{"formula": "Zr4SSe7", "case": "nanosheet", "xc": "HSE06 hybrid DFT", "IP [eV]": 6.19}
{"formula": "magnesium zinc oxide Mg4Zn3O7", "sg": "No. 8", "xc": "SevenNet-l3i5 (machine-learned potential)", "lowest optical phonon frequency at Γ (imaginary shown as negative) [cm^-1]": 116.9}
{"formula": "zirconium hafnium titanium oxide ZrHfTi2O8", "sg": "No. 2", "xc": "SevenNet-0 (machine-learned potential)", "ΔHf [eV per atom]": -3.24}
{"formula": "ruthenium boride Ru2B3", "sg": "No. 194", "xc": "DFT (PBE)", "density of states within about 0.2 eV of the Fermi energy [states/eV per atom]": 0.197}
{"formula": "Hg4Se3S", "sg": "No. 215", "xc": "HSE06 hybrid DFT", "calculated energy gap [eV]": 0.00}
{"formula": "IrPdGeSi", "sg": "No. 6", "xc": "DFT-LDA", "density ρ [g/cm^3]": 11.31, "nearest-neighbor distance averaged over all atoms [Å]": 2.420, "a [Å]": 5.471, "unit-cell parameter b [Å]": 3.525, "c [Å]": 6.083, "β angle of the conventional unit cell [deg]": 90.10}
{"formula": "manganese iron aluminum antimonide MnFeAlSb", "sg": "No. 4", "xc": "SevenNet-0 (machine-learned potential)", "remark": "without LO-TO splitting", "highest optical phonon frequency at Γ [cm^-1]": 364}
{"formula": "barium hafnium rhenium oxide Ba2HfReO6", "sg": "No. 123", "case": "shear strain of +1.12% between the [110] and [001] directions", "xc": "SCAN", "density of states within about 0.2 eV of the Fermi energy [states/eV per atom]": 0.246, "elastic strain energy [meV per atom]": 0.511, "σ_shear [GPa]": 1.025}